Calculated properties

beta-silicon nitride, Hᵢ-B_Si, charge -1, spin 1/2, about C1 symmetry, nucleus: H with 3 N at 2.35 to 2.50 Å and 2 Si at 2.57 to 2.63 Å, part of the defect and with the most spin by r2SCAN on HSE06 geometries (remark: this charge is never the stable one) → ¹H isotropic hyperfine coupling constant 1356 MHz, ¹H anisotropic hyperfine constant b (A∥ = a + 2b) -1.29 MHz, spin-up minus spin-down electron count in the atom's Voronoi cell 0.778 electrons
alpha-Al2O3 (R-3c), F on O's site next to interstitial H, charge +1, spin 1/2, about C1 symmetry, nucleus: H with 2 Al at 1.93 to 2.02 Å, 5 O at 1.99 to 2.06 Å and 1 F at 2.01 Å, part of the defect and with the most spin by r2SCAN on HSE06 geometries (remark: this charge is never the stable one) → ¹H isotropic hyperfine coupling constant 1426 MHz, ¹H anisotropic hyperfine constant b (A∥ = a + 2b) 8.35 MHz, spin-up minus spin-down electron count in the atom's Voronoi cell 0.657 electrons
α-quartz SiO2 (P3221), Ga on Si's site next to interstitial H, charge -1, spin 1/2, about C1 symmetry, nucleus: H with 1 O at 0.98 Å, part of the defect, 2.51 Å from the atom with the most spin by r2SCAN on HSE06 geometries (remark: this charge is never the stable one) → ¹H isotropic hyperfine coupling constant 0.17 MHz, ¹H anisotropic hyperfine constant b (A∥ = a + 2b) 1.78 MHz, spin-up minus spin-down electron count in the atom's Voronoi cell 0.003 electrons
sinoite (disilicon dinitride oxide), Hᵢ-Va_N, charge -1, spin 1/2, about C1 symmetry, nucleus: H with 1 Si at 1.54 Å, part of the defect, 1.54 Å from the atom with the most spin by DFT-HSE06 (remark: this charge is never the stable one) → ¹H isotropic hyperfine coupling constant 101 MHz, ¹H anisotropic hyperfine constant b (A∥ = a + 2b) -4.30 MHz, spin-up minus spin-down electron count in the atom's Voronoi cell 0.127 electrons, atomic s spin population ρs (PAW sphere) 0.026 electrons, PAW-sphere p spin population of the atom 0.001 electrons
4H-silicon carbide (P6₃mc), Hᵢ-P_C, 4H polytype, charge +1, spin 1/2, on the hexagonal site of C, about Cs symmetry, nucleus: H with 1 P at 1.72 Å and 1 Si at 1.95 Å, part of the defect and with the most spin by PBEsol on HSE06 geometries (remark: this charge is never the stable one) → ¹H isotropic hyperfine coupling constant 650 MHz, ¹H anisotropic hyperfine constant b (A∥ = a + 2b) 2.13 MHz, spin-up minus spin-down electron count in the atom's Voronoi cell 0.321 electrons